DFT results

With SOGGA, we obtain for Hg5SSeTe3 [R3m, no. 160] (biaxial ε∥ = -0.8%, (0001) plane) an energy relative to the unstrained structure of 0.997 meV/atom and a direction-averaged in-plane stress σip (positive for tension) of -0.630 GPa.